An Y-on-Zr substitution in ordered Hf0.5Zr0.5O2 (Pc) (polar orthorhombic phase, Hf and Zr in alternate (001) planes, charge 0, spin 1/2, about C1 symmetry, nucleus: Y with 7 O at 2.15 to 2.38 Å, part of the defect, 2.38 Å from the atom with the most spin) was studied in DFT-HSE06 (remark: a lower, rearranged state exists; the isotropic part lacks core polarization), where its ⁸⁹Y isotropic hyperfine coupling constant equals 1.25 MHz and its A_dip(⁸⁹Y) (A∥ = A_iso + 2A_dip) equals -0.54 MHz. N on O's site next to a vacancy of Y in cubic Y2O3 (Ia-3) (charge 0, spin 1, on the Y site with 6 O at a mean 2.28 Å, about C1 symmetry, nucleus: Y with 6 O at 2.18 to 2.63 Å, 3.42 Å from the atom with the most spin, mean of 2 alike) was studied in DFT-HSE06 (remark: the isotropic part lacks core polarization), where its ⁸⁹Y isotropic hyperfine coupling constant equals -3.25 MHz and its A_dip(⁸⁹Y) (A∥ = A_iso + 2A_dip) equals -0.53 MHz. The Y-Si pair (Y(Al)–Si(Al)) in aluminum nitride (charge 0, spin 1/2, about C1 symmetry, nucleus: Y with 5 N at 2.15 to 2.92 Å, part of the defect, 2.96 Å from the atom with the most spin) was studied in DFT-HSE06 (remark: the isotropic part lacks core polarization), where its ⁸⁹Y isotropic hyperfine coupling constant equals -28.5 MHz and its A_dip(⁸⁹Y) (A∥ = A_iso + 2A_dip) equals -10.2 MHz. La on Zr's site next to Y on Zr's site in ZrSiO4 (I41/amd) (charge 0, spin 1, about C1 symmetry, nucleus: Y with 8 O at 2.20 to 2.62 Å, part of the defect, 6.04 Å from the atom with the most spin) was studied in r²SCAN on HSE06 geometries (remark: the defect's images may have set the spin's place; the isotropic part lacks core polarization), where its ⁸⁹Y isotropic hyperfine coupling constant equals 2.44 MHz and its A_dip(⁸⁹Y) (A∥ = A_iso + 2A_dip) equals -0.93 MHz.